Relaxed structures from a DFT study of an extra Ar atom in amorphous Ta2N

They can include metastable forms, forms that only their symmetry keeps from distorting, and reference structures, such as a clean host or a free molecule. Many lattices were held, and may come from another functional. Learned potentials proposed many of the starting structures, and made any amorphous part.

A cell of the glass with one added Ar atom (1 Ar, 36 N and 72 Ta atoms), relaxed in r2SCAN:
109
Lattice="11.5952 0.0112 0.1437 0.0127 11.5735 0.2392 0.1393 0.2396 11.2834" pbc="T T T"
Ta 4.694 2.781 0.248
N 1.71 6.559 0.342
Ta 11.327 7.311 0.518
Ta 3.778 10.189 0.529
Ta 0.882 10.335 0.498
Ta 6.429 5.403 0.62
N 6.573 1.684 0.785
Ta 6.469 9.805 0.821
Ta 9.49 9.738 1.003
Ta 3.457 5.356 1.139
Ta 2.334 1.145 1.181
N 9.431 7.548 1.339
Ta 1.082 3.627 1.488
N 10.916 5.085 1.617
Ta 2.251 7.923 1.726
N 5.157 4.239 1.81
Ta 8.141 0.455 1.854
Ta 5.056 0.589 1.923
Ta 8.659 5.213 2.084
Ta 7.531 7.695 2.075
Ta 10.071 2.892 2.304
Ta 11.251 0.061 2.504
Ta 6.898 2.928 2.46
Ta 4.668 7.747 2.623
N 7.996 9.816 2.552
N 3.375 1.009 3.021
Ta 11.603 8.854 3.125
Ta 3.854 3.128 3.206
N 1.161 7.126 3.305
Ta 2.82 10.425 3.295
N 8.371 1.993 3.501
Ta 10.863 5.98 3.515
Ta 6.106 9.909 3.524
Ta 5.924 5.36 3.647
Ta 2.234 5.436 3.7
N 6.457 7.574 3.829
Ta 1.529 1.412 4.029
N 9.979 7.864 4.021
N 5.745 3.238 4.078
N 1.891 3.431 4.05
Ta 9.157 9.861 4.324
N 4.233 9.206 4.444
Ta 9.807 1.004 4.564
Ta 8.268 6.821 4.732
Ar 5.583 0.456 4.798
Ta 8.672 3.823 4.762
Ta 2.401 8.018 4.881
Ta 11.561 3.677 5.125
N 0.131 5.832 5.237
Ta 0.47 10.499 5.217
N 2.381 11.452 5.304
Ta 5.477 7.774 5.594
Ta 10.967 7.935 5.85
N 8.431 11.331 5.811
N 10.023 2.538 5.897
Ta 4.055 5.495 5.862
Ta 5.352 3.014 5.998
Ta 2.531 3.188 6.185
Ta 3.453 10.145 6.311
N 7.379 2.991 6.609
Ta 7.144 9.859 6.617
Ta 10.059 5.483 6.718
Ta 6.962 5.251 6.769
Ta 1.46 5.884 6.783
Ta 11.499 1.465 7.043
N 5.26 9.096 7.213
Ta 9.862 10.663 7.232
N 5.292 6.421 7.359
Ta 7.401 0.732 7.45
Ta 1.057 8.958 7.517
Ta 8.899 7.939 7.575
N 0.311 10.957 7.733
N 9.482 1.013 7.819
N 1.945 1.91 7.838
Ta 9.214 3.089 7.807
Ta 3.617 7.623 7.847
Ta 4.167 1.29 7.929
N 2.896 9.613 8.343
Ta 0.435 3.745 8.351
N 1.597 7.136 8.5
Ta 6.502 7.768 8.548
Ta 6.472 3.014 8.643
N 10.169 4.774 8.77
Ta 11.104 6.772 8.987
Ta 4.891 10.244 8.982
Ta 1.941 11.425 8.998
Ta 8.183 5.386 9.205
Ta 5.068 5.452 9.3
Ta 7.851 10.014 9.495
N 4.723 2.158 9.63
Ta 10.828 9.582 9.717
Ta 9.31 0.721 9.822
Ta 2.596 2.679 9.873
Ta 1.976 5.616 9.936
N 3.674 6.961 9.882
Ta 2.217 8.55 10.146
Ta 6.283 0.755 10.273
N 6.464 4.279 10.32
N 1.769 0.853 10.55
N 0.833 3.73 10.574
N 3.589 4.442 10.552
Ta 8.754 7.608 10.658
Ta 5.163 7.915 10.945
Ta 10.612 4.764 10.97
N 10.87 11.303 10.993
Ta 8.184 3.123 11.11
Ta 11.393 1.836 11.228
N 8.604 5.354 11.24
N 8.105 11.262 11.344

A cell of the glass after its guest was taken out (36 N and 72 Ta atoms), relaxed in r2SCAN:
108
Lattice="11.5952 0.0112 0.1437 0.0127 11.5735 0.2392 0.1393 0.2396 11.2834" pbc="T T T"
Ta 4.698 2.788 0.236
N 1.715 6.577 0.342
Ta 11.321 7.315 0.519
Ta 3.757 10.193 0.548
Ta 0.872 10.342 0.477
Ta 6.433 5.404 0.62
N 6.56 1.688 0.786
Ta 6.428 9.843 0.87
Ta 9.459 9.762 1.006
Ta 3.446 5.357 1.139
Ta 2.33 1.155 1.162
N 9.422 7.577 1.346
Ta 1.09 3.644 1.437
N 10.921 5.101 1.614
Ta 2.263 7.924 1.737
N 5.15 4.241 1.806
Ta 8.128 0.483 1.873
Ta 5.056 0.613 1.979
Ta 8.667 5.228 2.083
Ta 7.512 7.719 2.096
Ta 10.092 2.895 2.287
Ta 6.909 2.924 2.458
N 7.929 9.853 2.608
Ta 4.685 7.766 2.66
Ta 11.256 11.623 2.724
N 3.356 1.044 3.031
Ta 11.596 8.856 3.13
Ta 3.823 3.132 3.196
N 1.18 7.152 3.323
Ta 2.863 10.479 3.334
N 8.404 2.011 3.492
Ta 10.889 5.984 3.511
Ta 5.929 5.325 3.649
Ta 6.055 10.02 3.641
Ta 2.231 5.447 3.74
N 6.46 7.489 3.849
Ta 1.501 1.417 4.02
N 5.709 3.144 4.043
N 9.994 7.86 4.034
N 1.903 3.43 4.098
Ta 9.123 9.839 4.337
N 4.245 9.168 4.436
Ta 9.812 0.993 4.56
Ta 8.701 3.828 4.741
Ta 8.283 6.803 4.728
Ta 2.434 8.042 4.905
Ta 11.564 3.673 5.145
N 0.173 5.821 5.23
Ta 0.48 10.492 5.22
N 2.383 11.483 5.32
Ta 5.517 7.724 5.621
N 8.43 11.344 5.784
N 10.019 2.528 5.888
Ta 5.398 2.879 5.935
Ta 4.083 5.442 5.875
Ta 10.982 7.922 5.861
Ta 2.551 3.149 6.195
Ta 3.575 10.243 6.293
Ta 7.043 9.9 6.537
N 7.37 2.969 6.607
Ta 10.074 5.488 6.719
Ta 6.967 5.209 6.767
Ta 1.484 5.874 6.792
Ta 11.482 1.452 7.04
Ta 9.843 10.655 7.218
N 5.255 9.049 7.256
Ta 7.354 0.724 7.372
N 5.297 6.385 7.368
Ta 8.869 7.945 7.543
Ta 1.092 8.96 7.506
N 0.305 10.947 7.718
N 9.45 1.001 7.804
N 1.959 1.898 7.846
Ta 9.214 3.074 7.804
Ta 3.635 7.632 7.839
Ta 4.204 1.236 7.894
Ta 0.437 3.745 8.34
N 2.915 9.629 8.324
N 1.605 7.141 8.5
Ta 6.463 3.005 8.647
Ta 6.52 7.756 8.554
N 10.171 4.774 8.762
Ta 11.107 6.794 8.977
Ta 4.884 10.217 9.024
Ta 1.942 11.426 8.982
Ta 8.191 5.382 9.2
Ta 5.081 5.461 9.31
Ta 7.831 10.011 9.487
N 4.713 2.163 9.6
Ta 10.827 9.586 9.709
Ta 9.28 0.71 9.804
Ta 2.59 2.681 9.866
Ta 1.978 5.624 9.934
N 3.679 6.974 9.876
Ta 2.227 8.558 10.151
Ta 6.266 0.746 10.273
N 6.474 4.273 10.322
N 1.756 0.854 10.537
N 3.595 4.448 10.543
N 0.831 3.744 10.559
Ta 8.746 7.611 10.664
Ta 10.612 4.788 10.963
Ta 5.17 7.92 10.962
N 10.846 11.312 10.99
Ta 8.194 3.119 11.108
Ta 11.362 1.855 11.203
N 8.605 5.36 11.239
N 8.077 11.261 11.357

A cell of the glass after its guest was taken out (36 N and 72 Ta atoms), relaxed in r2SCAN:
108
Lattice="11.5952 0.0112 0.1437 0.0127 11.5735 0.2392 0.1393 0.2396 11.2834" pbc="T T T"
Ta 4.719 2.781 0.226
N 1.587 6.437 0.358
Ta 6.436 5.392 0.504
Ta 3.679 10.264 0.55
Ta 11.202 7.3 0.55
Ta 0.776 10.3 0.608
Ta 6.402 9.927 0.784
N 6.543 1.735 0.872
Ta 3.459 5.516 1.027
Ta 9.447 9.81 0.993
N 9.326 7.608 1.282
Ta 2.183 1.282 1.35
Ta 1.044 3.988 1.456
N 10.794 5.131 1.556
N 5.09 4.312 1.729
Ta 8.126 0.586 1.865
Ta 1.929 7.727 1.948
Ta 8.657 5.386 2.033
Ta 7.442 7.815 2.02
Ta 5.073 0.619 2.052
Ta 10.027 2.99 2.28
Ta 4.538 7.988 2.36
Ta 6.74 3.054 2.548
N 7.95 9.955 2.541
Ta 11.259 0.333 2.748
N 3.291 1.059 3.023
Ta 3.711 3.198 3.009
Ta 11.575 9.097 3.185
Ta 2.712 10.487 3.225
Ta 5.822 5.569 3.376
N 8.284 2.118 3.494
Ta 11.031 5.929 3.519
N 6.397 7.611 3.749
Ta 6.123 9.979 3.661
Ta 2.166 5.467 3.91
N 0.966 7.319 3.899
N 9.954 7.95 3.943
N 4.264 9.086 4.228
N 5.394 3.702 4.269
Ta 9.148 9.91 4.266
Ta 0.436 3.1 4.424
Ta 8.704 3.978 4.56
Ta 9.515 1.154 4.745
Ta 8.329 6.882 4.714
N 2.595 3.376 4.752
Ta 2.586 1.131 4.903
Ta 2.375 8.344 5.026
N 0.448 5.102 5.082
Ta 0.445 10.769 5.314
Ta 5.343 7.707 5.485
N 2.547 10.573 5.463
Ta 4.287 5.101 5.675
Ta 11.042 7.959 5.721
Ta 5.361 2.356 5.784
N 10.299 2.815 5.783
N 8.4 11.266 5.802
Ta 4.602 10.815 5.957
Ta 7.165 9.682 6.446
N 7.253 2.856 6.489
Ta 10.362 5.292 6.468
Ta 6.91 5.106 6.686
Ta 2.554 3.277 6.797
Ta 1.55 5.91 6.824
Ta 11.576 1.469 7.057
N 5.159 9.082 7.132
N 5.226 6.351 7.214
Ta 7.278 0.634 7.278
Ta 9.818 10.658 7.311
Ta 9.006 7.905 7.522
Ta 9.107 3.06 7.633
Ta 1.022 8.963 7.574
N 9.486 1.036 7.708
N 0.293 10.95 7.782
Ta 4.106 1.179 7.903
Ta 3.611 7.701 7.88
N 1.827 1.785 8.137
Ta 6.512 7.707 8.337
Ta 6.291 2.981 8.517
Ta 0.344 3.649 8.53
N 2.777 9.539 8.54
N 10.124 4.706 8.619
N 1.534 7.159 8.557
Ta 11.065 6.702 8.862
Ta 4.829 10.164 8.968
Ta 8.159 5.307 9.087
Ta 1.904 11.338 9.149
Ta 5.002 5.433 9.224
Ta 7.833 9.996 9.433
N 4.656 2.089 9.659
Ta 10.795 9.569 9.732
Ta 9.264 0.809 9.764
Ta 1.97 5.568 9.873
N 3.69 6.959 9.918
Ta 2.577 2.626 9.968
Ta 6.257 0.778 10.241
N 6.436 4.244 10.217
Ta 2.297 8.491 10.35
N 3.597 4.445 10.528
N 0.813 3.708 10.637
Ta 8.69 7.589 10.591
N 1.825 0.772 10.73
Ta 5.386 7.917 10.78
Ta 10.543 4.769 10.871
N 10.842 11.319 10.943
Ta 8.135 3.131 11.131
N 8.563 5.36 11.168
N 8.079 11.297 11.277
Ta 11.33 1.763 11.362
